First-principles data

## dimer-reconstructed Ge(100)-(2×1) surface, each dimer atom capped by one H, after uptake of 0.8 HF nm⁻², cell area 1.28 nm²
r2SCAN+rVV10 results
remark: a rebuilt layer, which a real surface needn't reach; from a provisional projection
average ICOHP of the F-Ge bonds for added F coordinated to 1 Ge: -6.66 eV
mean F-Ge bond order (ICOBI) for added F bonded to 1 Ge: 0.65